DFT results

Task: estimate the rev-vdW-DF2 result for the reaction Ti(N(CH3)2)3(Cp)* → Ti(N(CH3)2)3* + (Cp)* on Si-terminated C54-TiSi2(111) precovered with 8.8 Si per nm² (surface cell area 1.82 nm²) (remark: the search may have missed a lower arrangement of the layer).
Answer: Ti-C bond length in the transition state (breaking bond) 3.10 Å, transition-state imaginary-mode wavenumber with immobile slab atoms, sign dropped 22 1/cm, net charge on the adsorbate at the saddle point (Bader partitioning) 0.01 e and zero-point vibrational energy correction to the forward reaction barrier -0.11 eV